When the entrance-channel complex of the gas-phase PtCl2(CO)2 + N2H4 → Pt(NH2)2Cl2(CO)2 oxidative addition (2S+1 = 1) is calculated with ωB97X-D3(BJ), the bond length d_N–N of the cleaving bond is 1.43 angstrom, the N–N Mayer bond order (breaking bond) is 1.04, the internuclear distance R(Pt–N) for the shorter bond formed on going from reactants to products is 2.85 angstrom, the Mayer bond order (MBO) of the shorter Pt–N bond made in the reaction is 0.06, the Pt–N distance for the longer bond formed in the reaction is 3.58 angstrom and the Mayer BO of the longer Pt-N bond created by the reaction is 0.00. When gaseous N2O is calculated with PBE0-D3(BJ), the N-N distance is 1.12 Å and the bond length d(N–O) is 1.18 angstrom. We ran ωB97X-D3(BJ) on the reactant complex of the gas-phase oxidative addition RhCl(PF3) + N2H4 → Rh(NH2)2Cl(PF3) (triplet) and found that its bond length d_N–N of the cleaving bond is 1.43 angstrom, its N–N Mayer bond order (breaking bond) is 1.05, its internuclear distance R(Rh–N) for the shorter bond formed on going from reactants to products is 2.27 angstrom, its Mayer bond order (MBO) of the shorter Rh–N bond made in the reaction is 0.35, its Rh–N distance for the longer bond formed in the reaction is 3.02 angstrom and its Mayer BO of the longer Rh-N bond created by the reaction is 0.03. We ran ωB97X-D3(BJ) on gaseous N2H⁺ (singlet, cation of: diazenyl radical) and found that its distance between the N atoms is 1.086 angstrom, its N–H bond length is 1.038 angstrom and its H-N-N angle is 180 degrees. When the reactant complex of the gas-phase oxidative addition Ru(CO)3 + N2H4 → Ru(NH2)2(CO)3 (singlet) is calculated with ωB97X-D3(BJ), the bond length d_N–N of the cleaving bond is 1.43 angstrom, the N–N Mayer bond order (breaking bond) is 1.07, the internuclear distance R(Ru–N) for the shorter bond formed on going from reactants to products is 2.20 angstrom, the Mayer bond order (MBO) of the shorter Ru–N bond made in the reaction is 0.33, the Ru–N distance for the longer bond formed in the reaction is 3.07 angstrom and the Mayer BO of the longer Ru-N bond created by the reaction is 0.00. We ran ωB97X-D3(BJ) on an intermediate structure in the gas-phase conversion of MoCl4 and N2H4 into Mo(NH2)2Cl4 by oxidative addition (triplet spin state, new bonds formed and old bonds not yet broken) and found that its bond length d_N–N of the cleaving bond is 1.43 angstrom, its N–N Mayer bond order (breaking bond) is 1.01, its Mo–N distance (bond formed in the reaction) is 2.15 angstrom and its Mo–N Mayer BO (bond made in the reaction) is 0.48.